Computed values

ordered GeS₀.₂₅Se₀.₇₅ [Cm] | rev-vdW-DF2 | mh* (harmonic average over directions) 0.414 m_0 | energy per atom referenced to the Pm atomic arrangement -0.656 meV atom⁻¹
LaTaO₄ [R3̄m] | PBE0@PBE | computed Eg (direct) 5.507 eV